First-principles data

Compound; System; Functional; O 1s XPS peak position on a Fermi-referenced binding-energy scale calibrated with one measured line [eV]
bare Co(0001); O atom (bonded to H and C) of intact adsorbed acetic acid, coverage 1.19 per nm²; r²SCAN ΔSCF on r²SCAN+rVV10 geometries; 533.68